{"formula": "Mo3Ni2Si", "sg": "Fd-3m, #227", "xc": "DFT (PBE)", "volume [Å³ per atom]": 13.2}
{"formula": "Cd2Sc3Ta3", "sg": "P-4m2, #115", "case": "+1% equibiaxial strain in (100)", "xc": "PET-OMat-S (machine-learned potential)", "volume [Å³ per atom]": 20.4}
{"formula": "vacancy-ordered double perovskite Cl6Cs2Hf", "case": "-1.5% equibiaxial strain in (110)", "xc": "DFT (PBEsol)", "volume [Å³ per atom]": 30.1}
{"formula": "GeIrPd", "sg": "P4/nmm, #129", "xc": "rSCAN", "volume [Å³ per atom]": 15.7}